Q: What does RPBE on rescaled r2SCAN geometries give for a free-standing [001] nanowire (d = 0.82 nm) of titanium monosilicide [Pnma, no. 62] (18 atoms per repeat, as Ti9Si9)?
A: The lowest signed atom-resolved magnetic moment (positive along the largest moment) is -0.16 μB and the net magnetic moment per 18-atom cell (sum of atomic moments) is 0.34 μB.